Computed values

compound, symmetry, theory, Weiss temperature θ_W [K]
VMoMnFeAl, R3m, r²SCAN, -35